Simulation summary

When orthorhombic W2Nb (Cmcm) (+2.4% biaxial strain in the (100) plane, other dimensions held) is calculated with DFT-r2SCAN (remark: without LO-TO splitting), the highest zone-center phonon frequency is 234 cm-1.
When rhombohedral TiSi6C7 (R3m) is calculated with PET-OMAD-S (machine-learned potential) (remark: without LO-TO splitting), the highest zone-center phonon frequency is 887 cm-1.
We ran vdW-DF2 on tetragonal C3A (I4/mmm) and found that its hole mass (harmonic mean over directions) is 1.119 m_e, its shear modulus (Hill average) is 62.64 GPa, its Young's modulus (Hill average) is 162.2 GPa, its elastic constant C11 is 190.0 GPa and its elastic constant C12 is 159.6 GPa. In experiments on Ca3Al2O6 (Pa-3), the Young's modulus is 145 GPa.
When tetragonal HfScAg8 (P4/m) is calculated with WC, the density of states within about 0.2 eV of the Fermi level is 0.242 states/eV per atom.
When rhombohedral tantalum(II) oxide (R-3m) (at 16 GPa) is calculated with DFT-HSE06, the calculated band gap is 0.00 eV.
When orthorhombic YSc6AlN8 (Cmmm) is calculated with DFT-PBEsol, the lowest optical phonon at the zone centre (negative if imaginary) is 154.3 cm⁻¹.
We ran DFT (LDA) on TlAuI2 (C2/m) and found that its hole mass (harmonic mean over directions) is 0.614 m_e.
When HfCu2 (P6/mmm) is calculated with HISS (remark: without LO-TO splitting), the highest zone-center phonon frequency is 230 cm-1.
We ran optB88-vdW on tetragonal LaOs2Al2B (P4/mmm) and found that its formation energy is -0.52 eV/atom.
When LaGeN2F (Cmcm) (-2.4% uniaxial strain along [100]) is calculated with DD-RSH-CAM, the calculated band gap is 3.36 eV.
When monoclinic InGaSTe (Pm) (+1% biaxial strain in the (001) plane) is calculated with DFT-HSE06, the calculated band gap is 1.49 eV.
We ran DFT (LDA) on tetragonal Ag2CuSiTe4 (I-42m) (+3% uniaxial strain along [001]) and found that its density of states within about 0.2 eV of the Fermi level is 0.459 states/eV per atom.
When TiMo3S6Te2 (P3m1) is calculated with HSE06+D3(BJ), the density of states within about 0.4 eV of the Fermi level is 0.110 states/eV per atom, the shear modulus (Hill average) is 44.15 GPa, the Young's modulus (Hill average) is 108.4 GPa, the elastic constant C11 is 216.8 GPa, the elastic constant C12 is 53.76 GPa and the elastic constant C13 is 14.21 GPa.
When Nb2Ta3 (C2/m) is calculated with PET-OMat-S (machine-learned potential), the lowest optical phonon at the zone centre (negative if imaginary) is 71.22 cm⁻¹.
We ran DFT-PBEsol on cubic Ti2GaAl (Fm-3m) and found that its density of states within about 0.2 eV of the Fermi level is 1.266 states/eV per atom and its mean Fermi velocity is 2.516 10⁵ m/s.
When RbNaCdSe2 (I-4m2) is calculated with mBEEF, the hole mass (harmonic mean over directions) is 0.788 m_e.
We ran DFT-r2SCAN on tetragonal Pd2CuAl (P4/mmm) and found that its volume is 13.6 Å³/atom.
We ran DFT-r2SCAN on monoclinic SiSe2O6 (P21/c) and found that its density is 3.963 g/cm³, its mean distance to the nearest neighbour is 1.720 Å, its lattice constant a is 4.935 Å, its lattice constant b is 6.750 Å, its lattice constant c is 8.588 Å and its β of the conventional cell is 124.3 °.
When rhombohedral strontium tin oxide (R-3) is calculated with DFT-r2SCAN, the calculated band gap is 3.50 eV. As measured, SrSnO3 (Pnma) has a band gap of 4.0 eV (approximate value).
When Ni2Sn (Fd-3m) is calculated with DFT-r2SCAN, the formation energy is 0.06 eV/atom.
We ran DFT-PBEsol on tetragonal Sr2BaIn (P4mm) and found that its lowest optical phonon at the zone centre (negative if imaginary) is 51.75 cm⁻¹.
We ran DFT-PBEsol on MgCuZn2Se4 (I-42m) and found that its bulk modulus is 62 GPa.
When tetragonal RbNaAu4P2 (I-4) is calculated with evGW0@r2SCAN, the calculated band gap is 0.69 eV.
We ran PET-OMat-S (machine-learned potential) on cubic Sc2AlGa (Fm-3m) and found that its volume is 19.2 Å³/atom.